DFT results

Compound, Symmetry, System, Functional, Result
nickel (Ni), Fm-3m, "bound vacancy–phosphorus pair, ferromagnetic state, P–Ni coordination number 12", RPBE, smallest ħω of the three localized P modes in a rigid host lattice 20 meV; intermediate ħω of the three localized P modes in a rigid host lattice 20 meV; highest of the three localised-mode energies of phosphorus (frozen host) 20 meV
W, Pm-3n, "interstitial P, most stable site, P next to 5 W", DFT-r2SCAN, smallest ħω of the three localized P modes in a rigid host lattice 54 meV; intermediate ħω of the three localized P modes in a rigid host lattice 54 meV; highest of the three localised-mode energies of phosphorus (frozen host) 64 meV
tantalum nitride (TaN), P-6m2, "P diffusing interstitially, P on the N site with that atom kicked out in the ground state, at the highest saddle point for 3D diffusion, where P has 2 N and 3 Ta neighbors", DFT-r2SCAN, "lower vibrational energy ħω of P perpendicular to the migration path (host atoms fixed) 60 meV; ħω of P (stiffer of two modes perpendicular to the path, fixed host) 94 meV"